Calculated properties

| Crystal | Symmetry | System | Method | Result |
|---|---|---|---|---|
| Mn₂SnPb₃ | Fmm2 | -1.2% biaxial strain in the (001) plane | DFT-PBEsol | maximum first-shell bond length around manganese 2.946 Å; lattice strain Δd/d0 of the (001) planes 0.678 % |
| MnFe₃ | Pmma | +3% uniaxial strain along [100] | DFT-PBEsol | maximum first-shell bond length around manganese 2.824 Å; mean transverse normal strain -0.800 % |